Calculated properties

Compound, Space group, System, Method, Remark, Result
hexagonal pentatitanium trisilicide (Ti₅Si₃), "P6₃/mcm, hexagonal", "dissolved Ir, chemical potentials bounded by the elemental phases or spontaneous vacancy formation, competing compounds not considered", r2SCAN meta-GGA, this method missed its lab check, "equilibrium activation energy of diffusion by Ti vacancies, from its most stable site (Ti-rich) 6.94 eV; equilibrium activation energy of diffusion by Ti vacancies, from its most stable site (Si-rich) 4.27 eV"
TiC, Fm-3m, "dissolved Fe, rich limits set by the pure elements or spontaneous vacancies, ignoring other compounds", r2SCAN meta-GGA, this method missed its lab check; this route is in doubt, "equilibrium activation energy of diffusion by Ti vacancies, from its most stable site (Ti-rich) 10.63 eV; equilibrium activation energy of diffusion by C vacancies, from its most stable site (Ti-rich) 3.82 eV; equilibrium activation energy of diffusion by Ti vacancies, from its most stable site (C-rich) 9.84 eV; equilibrium activation energy of diffusion by C vacancies, from its most stable site (C-rich) 6.22 eV"